Calculated properties

formula	system	method	remark	transition-state energy relative to the adsorbed state [eV]	relative energy of the transition state (zero = separated reactants) [eV]	barrier for the back reaction of the adsorbed products [eV]	overall kinetic barrier for reaction and desorption (largest cumulative climb between any state and a later one) [eV]
α-cristobalite SiO2(101) with 4.9 single silanols per nm²	reaction O-SiMe3* + Ta(NMe2)5 → O-Ta(NMe2)4* + SiMe3(NMe2) (inhibitor's displacement; following O-H* + SiMe3(NMe2) → O-SiMe3* + HNMe2; the grafted Si is bonded to one O of the surface), 1.63 nm² cell	r²SCAN+rVV10	not checked against measurements; a lower path may exist; the saddle covers only part of the step	2.86	1.85	2.63	2.86